PBEsol run on La3GdY4Bi4 [C2/m] finished: average distance from La to its 8 nearest neighbors = 3.273 Å, average distance from Gd to its 8 nearest neighbors = 3.258 Å